Calculated properties

- Sc2CoP [Amm2]: r2SCAN density of states within about 0.4 eV of the Fermi level 0.648 states/eV per atom, shear modulus (Hill average) 63.81 GPa, Young's modulus (Hill average) 161.8 GPa, Poisson's ratio (Hill average) 0.268, longitudinal speed of sound in a polycrystal 6.653 km/s, transverse speed of sound in a polycrystal 3.748 km/s
- KRb2Ag3O6 [#10]: DD-r²SCANH (remark: doubtful: the step to a band edge, which was taken from another method's bands, may not hold here) calculated band gap 2.75 eV
- CoAu2In2 [P3m1], Li substituting for Au (11-fold site), 1 in 12: r2SCAN (remark: doubtful: the cells may be in different spin or electronic states, so their differences needn't come from the stated change) density of states within about 0.4 eV of the Fermi level 0.408 states/eV per atom, spin polarisation near the Fermi level -34.46 %, net spin moment of the cell 10.78 μB, largest spin moment on one atom 1.927 μB
- CaMg3Ge8O20 [#6]: HSE06 (remark: doubtful: it includes the strain energy of another functional's geometry) energy of mixing from CaGe2O5 and MgGe2O5 in the Pbam structure 5.044 meV/atom
- Mg2Sc2Ag3 [#166], (0001) surface plane, 14.2 Å thick layer: vdW-DF work function 3.16 eV
- NaHgPS4 [#82], (100) surface plane, 6.3 Å thick layer: PBEsol ionization potential 5.71 eV
- Hf2ZrTiN4 [P3m1], (11-20) surface, 7.7 Å film: HSE06 density of states within about 0.2 eV of the Fermi level 0.353 states/eV per atom
- InGa3P2As2 [P3m1], neutral P vacancy (next to 1 Ga and 3 In), 32-atom cell: r2SCAN (remark: doubtful: the moment doesn't fit the electron count, so bands are partly filled on this k-mesh) net spin moment of the cell 0.791 μB, largest spin moment on one atom 0.090 μB
- Co8Fe5RuNi2 [Fmm2]: PBEsol density 9.302 g/cm³, mean distance to the nearest neighbour 2.454 Å, lattice constant a 6.968 Å, lattice constant b 6.986 Å, lattice constant c 14.22 Å, mean distance from Fe to its 12 nearest neighbours 2.486 Å
- Sc2SeS [P63/mmc]: r2SCAN lattice constant a 3.722 Å, lattice constant c 12.61 Å
- Ba4Y4SbAs3 [Amm2]: r2SCAN formation energy -1.05 eV/atom
- Ti6ZnTe2 [P-62m], neutral Ti vacancy (11-fold site), 27-atom cell, from the pure elements: TPSS (remark: doubtful: it includes the strain energy of another functional's geometry) formation energy 1.54 eV
- Hf4ZnGa [#124]: PET-OMat-S (machine-learned potential) shear modulus (Hill average) 45.94 GPa, Young's modulus (Hill average) 120.9 GPa, elastic constant C11 167.6 GPa, elastic constant C12 65.04 GPa, elastic constant C13 92.65 GPa, elastic constant C33 147.8 GPa
- β-SiC, vanadium-on-Si substitution, 12.5% V substitution: r2SCAN net spin moment of the cell 1 μB, largest spin moment on one atom 0.837 μB
- IrGe [#62], (110) surface plane, 9.0 Å thick layer: HSE06 density of states within about 0.2 eV of the Fermi level 0.348 states/eV per atom
- Zn3Hg2Se2Te3 [Imm2]: PBEsol energy of mixing from Zn5Se2Te3 and Hg5Se2Te3 in the Imm2 structure 8.973 meV/atom